According to PBE0-D3(BJ)/SMD//B3LYP-D4, the aqueous cleavage of the Si-O bond of SiF3-OAl(OH)2(H2O) (a cluster model of a silicate of Al) by water (helped by H3PO4) (3 further explicit waters, etchant at 1 mol/L, associative path) (remark: this method missed its lab check; in ωB97M-V/SMD it lies below a neighboring minimum, so is no barrier from that side; includes the metal's uptake of water; the metal may hold too few waters; forms with a further bridge, which can be much lower, were left out) has a ΔG(TS3, H transfer) vs. separated reactants at 25 °C of -20.4 kJ/mol.